Calculations on the band of the O-H stretch of OH bonded to Ga (2 modes per cell) on OH/H2O-terminated GaN(0001) (3:1 ratio, all surface Ga atoms capped) (1.0 nm² surface cell) with r2SCAN+rVV10 (remark: the slab has an unscreened polarization field) yield an intensity-weighted mean harmonic frequency of 3751 cm^-1, an anharmonic wavenumber estimated from a Morse potential of 3563 cm^-1 and a harmonic wavenumber after deuteration (H → D) of 2730 cm^-1.
With HSE06 on r2SCAN geometries, we obtain for an In atom (bonded to 6 O; to 5 O without the defect; 2.52 Å from the defect) at interstitial H (charge -1; as a hydroxyl; nearest metals In at 2.5 Å, In at 2.7 Å, In at 2.9 Å, In at 2.9 Å and In at 3.1 Å) in amorphous In2O3 (remark: such values missed their lab check, which had only other elements; a learned potential made the glass; the structure isn't a minimum in HSE06; it may ionize in a larger cell; metals trap two of the electrons, and in HSE06 such forms are almost never as stable as charge +1) an indium-115 quadrupolar coupling C_Q of -143 MHz.
Calculations on an In atom (bonded to 6 O at 2.05 to 2.37 Å) in a-In–Ga–Zn–O with cation ratio In:Ga:Zn = 2:3:1 (undefected host, quenched structure no. 6) with r2SCAN with semicore states (remark: such values missed their lab check, which had only other elements; a learned potential made the glass) yield an indium-115 quadrupolar coupling C_Q of -312 MHz.
Calculations on interstitial O near the interface of amorphous Al2O3 on amorphous InGa3Zn2O8 (0.2 Å into the amorphous Al2O3 from interface 1, bonded to 1 Ga + 1 O at charge +1, bonded to 2 Ga + 1 Zn at charge -2) with r2SCAN meta-GGA (remark: one site in one model; a metastable level in HSE06; its depth differs with its charge; the same calculation in HSE06 missed its lab check) yield a (0/-1) charge transition level above the a-InGa3Zn2O8 VBM of 1.39 eV and a (-1/-2) charge transition level above the a-InGa3Zn2O8 VBM of 1.03 eV.